Simulation summary

When the neutral V(Ga) defect (site 5 of 5) in InGa5AlSb7 (space group Cm) (supercell size: 28 atoms, reference: pure elements) is calculated with HSE06 (remark: doubtful: it includes the strain energy of another functional's geometry), the defect formation energy is 3.09 eV.
When the neutral V(Ba) defect (site 2 of 2) in Ba8AgAs5 (space group I-4) (supercell size: 28 atoms, reference: pure elements) is calculated with PBEsol, the defect formation energy is 2.06 eV.
We ran PET-OMAD-S (machine-learned potential) on the neutral V(Ga) defect (site 2 of 3) in Y2RuIr3Ga4 (space group P-4m2) (supercell size: 30 atoms, reference: pure elements) and found that its defect formation energy is 1.00 eV.
When the neutral Hf(Zr) defect in HfZrCTe (space group P-3m1) (supercell size: 32 atoms, reference: pure elements) is calculated with SevenNet-0 (machine-learned potential), the defect formation energy is -0.01 eV.
We ran PBEsol on the neutral V(La) defect in LaRh2GaGe (space group I4mm) (supercell size: 25 atoms, reference: pure elements) and found that its defect formation energy is 4.21 eV.
We ran PBEsol on the neutral Mg(Pt) defect (site 2 of 3) in Mg2Pt5Au (space group Pbam) (supercell size: 32 atoms, reference: pure elements) and found that its defect formation energy is -0.80 eV.
When the neutral Co(Ga) defect in Heusler HfCo2Ga (supercell size: 32 atoms, reference: pure elements) is calculated with PBEsol, the defect formation energy is 1.95 eV.
We ran r2SCAN on the neutral Al(Ni) defect in D019 Ni3Al (Ni-rich environment, 24 atoms per supercell) and found that its defect formation energy is 0.75 eV.